Simulation summary

Q: What does rev-vdW-DF2 give for the reaction Ti(NH3)F4* → Ti(NH2)(HF)F3* on N/Ti-terminated TiN(100) (remark: this method missed its lab check)?
A: The transition-state energy relative to the adsorbed reactant is 1.48 eV.

Q: What does PBE0-D3(BJ)//ωB97X-D3(BJ) give for the gas-phase dissociative ionization e⁻ + Ti(OMe)3(SMe) → Ti(OMe)3⁺ + SMe + 2 e⁻ (remark: not checked against measurements)?
A: The thermochemical reaction threshold ΔE(0 K) is 9.45 eV.